When MoO(OH)I2* dissociation to MoO2I2* + H* at the (321) surface of molybdenum is calculated with RPBE//rev-vdW-DF2 (remark: a bond is so stretched that an adsorbate may be little more than its pieces; the barrier may be far too high, as the path may not begin at the reactant's lowest pose), the intrinsic activation energy of the surface step, from the adsorbed reactant is 0.95 eV.

We ran HSE06 (partly with r²SCAN force constants) + T-matrix and Boltzmann transport on Cl on C's site in 3C-SiC [F-43m] (charge +3, no free-carrier scattering, 1e20 defects/cm³) (remark: the same calculation in r2SCAN missed its lab check on dopants that give free carriers; the defect's scattering is probably a little low; from a small supercell, whose images affect the defect strongly) and found that its defect contribution to the mean phonon scattering rate at 2 THz is 0.17 ns⁻¹, its defect contribution to the mean phonon scattering rate at 3 THz is 1.0 ns⁻¹, its defect contribution to the mean phonon scattering rate at 4 THz is 4.3 ns⁻¹, its defect contribution to the mean phonon scattering rate at 6 THz is 100 ns⁻¹, its defect contribution to the mean phonon scattering rate at 8 THz is 160 ns⁻¹ and its defect contribution to the mean phonon scattering rate at 12 THz is 98 ns⁻¹.